Computed values

PET-OMat-S (machine-learned potential) gives CaMg2PdPt in Cmcm a speed of sound (shear waves, polycrystal) of 1.873 km s⁻¹ and a Debye temperature from elastic wave velocities of 226.8 K.

GGA-PBEsol gives Cu2TlInSe4 in I-4 a speed of sound (shear waves, polycrystal) of 1.793 km s⁻¹ and a Debye temperature from elastic wave velocities of 206.0 K.